Computed values

Crystal & Space group & Case & Method & Remark & Result \\
\hline
triclinic KAg3TeSe & #2 & wavelength: 780, thickness: 2000, diameter: 20, bias: 3, gap: HSE06, bands: semilocal, electron mobility: 600 & a device simulation on DFT inputs & with an input set by hand & electron mobility in the photodiode 600.0 cm² V⁻¹ s⁻¹ \\
orthorhombic MgSiN2 & #33 & - & AMSET (on r2SCAN's bands) & - & electron mobility in the photodiode 343.2 cm² V⁻¹ s⁻¹; mobility μp of holes in the photodiode material 32.0 cm² V⁻¹ s⁻¹ \\
tetragonal BaCu2O2 & #141 & - & AMSET (on r2SCAN's bands) & - & electron mobility in the photodiode 32.1 cm² V⁻¹ s⁻¹; mobility μp of holes in the photodiode material 4.0 cm² V⁻¹ s⁻¹ \\
Ba2InSbO6 & Fm-3m & - & AMSET (on r2SCAN's bands) & - & electron mobility in the photodiode 141.2 cm² V⁻¹ s⁻¹; mobility μp of holes in the photodiode material 4.8 cm² V⁻¹ s⁻¹ \\